According to optB88-vdW, ordered Hg0.2Mg0.8S in I-4, tetragonal (remark: doubtful) has a direction-averaged hole mass m_h (harmonic mean) of 0.660 m0.

According to DFT (LDA), F5 O2 Pd1 in P1, triclinic (at 1 GPa) has a cell volume per atom of 11.0 Å^3/atom.

At the WC level, Ga2 Ge1 O6 Zn1 in R3, rhombohedral shows a direction-averaged hole mass m_h (harmonic mean) of 1.969 m0.

At the DD-RSH-CAM level, Ga3Se2S in P3m1 (+1.5% biaxial strain in the (0001) plane) shows a computed VBM–CBM gap of 1.76 eV.